Computed values

low-cristobalite SiO2(101) with 4.9 single silanol groups per square nanometre, reaction O-InMe2* + O3 → O-InMe(OOOMe)* (oxidant's insertion; following O-H* + InMe3 → O-InMe2* + CH4; the grafted In is bonded to one O and one OH of the surface), surface supercell of 1.63 nm² / r²SCAN+rVV10 (remark: not checked against measurements; one determinant describes ozone poorly) / TS energy vs. separated reactants: -0.58 eV / barrier for the reverse reaction: 2.13 eV
W (110), bare, reaction HfCp(NMe2)3 → C11H22HfN3* + H* (by C-H scission; HfCp(NMe2)3 = (cyclopentadienyl)tris(dimethylamido)hafnium) at a full inhibitor layer of butanoic acid (bound by nPrCOOH → C4H7O* + O* + ½ H2; 4.0 per nm²), less one molecule per cell,, supercell area of 1.48 nm² / r²SCAN+rVV10 (remark: not checked against measurements) / apparent activation energy relative to the separated reactants: -0.76 eV / surface reaction barrier starting from the adsorbed state: 1.02 eV / transition-state destabilization by the inhibitor (positive if raised), inhibited minus uninhibited surface at their respective best sites: 2.45 eV / reaction energy from the separated reactants to the adsorbed products: -1.64 eV
amorphous HfO2 with 6.7 OH per nm², reaction MoO2Cl2 → MoO2Cl* + Cl* at a full inhibitor layer of (dimethylamino)trimethylsilane (bound by SiMe3(NMe2) + H* → SiC3H9* + C2H7N; 2.5 per nm²), 1.19 nm² cell / rev-vdW-DF2//r²SCAN+rVV10 (remark: not checked against measurements; one patch of a glass that a learned potential made) / apparent activation energy relative to the separated reactants: 0.40 eV / surface reaction barrier starting from the adsorbed state: 1.23 eV / transition-state destabilization by the inhibitor (positive if raised), inhibited minus uninhibited surface at their respective best sites: 1.74 eV
amorphous Si3N4 with 4.3 NH2 and 4.3 NH per 100 Å² of surface, reaction [C11H19O2]* + HfCl4 → Cl* + [C11H19O2]HfCl3 at a full inhibitor layer of 2,2,6,6-tetramethyl-3,5-heptanedione (enol) (bound by Hthd + NH2* → C11H19O2* + NH3; 1.7 per nm²), less one molecule per cell,, supercell area of 1.16 nm² / r²SCAN+rVV10 (remark: not checked against measurements; its edge-sharing tetrahedra may be unusually reactive; one patch of a glass that a learned potential made; the reference layer relaxed to a lower form; the slab has a lower form) / apparent activation energy relative to the separated reactants: 0.56 eV / surface reaction barrier starting from the adsorbed state: 2.51 eV / reaction energy from the separated reactants to the adsorbed products: -1.52 eV / ΔE, separated reactants → separated products: -0.54 eV
amorphous Al2O3 with 7.2 OH/nm², reaction O-H* + MoO2Cl2 → O-MoO2Cl* + HCl at a full inhibitor layer of pyrrole (bound by pyrrole + OH* → C4H4N* + H2O; 2.7 per nm²), supercell area of 1.11 nm² / r²SCAN+rVV10 (remark: not checked against measurements; one patch of a glass that a learned potential made; the slab has a lower form) / apparent activation energy relative to the separated reactants: 0.14 eV / surface reaction barrier starting from the adsorbed state: 1.20 eV / reaction energy from the separated reactants to the adsorbed products: -0.20 eV / ΔE, separated reactants → separated products: 0.09 eV
Ru (0001), bare, reaction Hf(OtBu)4 → Hf(OtBu)3* + OtBu* (Hf(OtBu)4 = tetrakis(tert-butoxo)hafnium) at a full inhibitor layer of acetic acid (bound by AcOH → C2H3O2* + ½ H2; 7.6 per nm²), supercell area of 1.57 nm² / r²SCAN+rVV10 (remark: not checked against measurements; a surface atom is drawn up, over an unknown barrier; from a constrained structure, not a true saddle; the inhibitors move aside, over an unknown barrier) / apparent activation energy relative to the separated reactants: 6.66 eV / surface reaction barrier starting from the adsorbed state: 7.41 eV / transition-state destabilization by the inhibitor (positive if raised), inhibited minus uninhibited surface at their respective best sites: 9.10 eV
Cu (111), bare, reaction RuO4 → RuO3* + O* at a full inhibitor layer of 2,2,6,6-tetramethyl-3,5-heptanedione (enol) (bound by Hthd → C11H19O2* + ½ H2; 1.3 per nm²), less one molecule per cell,, supercell area of 1.48 nm² / optB88-vdW//r²SCAN+rVV10 (remark: not checked against measurements; the inhibitors move aside, over an unknown barrier) / apparent activation energy relative to the separated reactants: -2.18 eV / surface reaction barrier starting from the adsorbed state: 0.89 eV / transition-state destabilization by the inhibitor (positive if raised), inhibited minus uninhibited surface at their respective best sites: -0.28 eV / reaction energy from the separated reactants to the adsorbed products: -2.44 eV